* KMnO₂ (space group I-42d, No. 122): r2SCAN meta-GGA magnetic moment per atom 0.0 μ_B/atom